First-principles data

amorphous InGaZnO4, O atom (bonded to 1 In, 1 Ga and 1 Zn; 2.72 Å from the defect) at an O vacancy holding one H (charge -1; as H on metal; the missing O was bonded to 2 Ga and 1 Zn; nearest metals Zn at 1.6 Å, Ga at 1.8 Å, Ga at 1.9 Å, Zn at 3.2 Å and In at 3.3 Å) by DFT-r2SCAN (remark: not checked against measurements; a learned potential made the glass; it may ionize in a larger cell; metals trap two of the electrons, and in HSE06 such forms are almost never as stable as charge +1; without the cell's charged background, about 0.2 eV higher per unit of positive charge; with the core hole its sign may differ) → initial-state O 1s binding-energy shift (relative to its element's mean in the defect-free film) -0.71 eV, initial-state O 1s binding-energy shift (relative to the same atom without the defect) -0.10 eV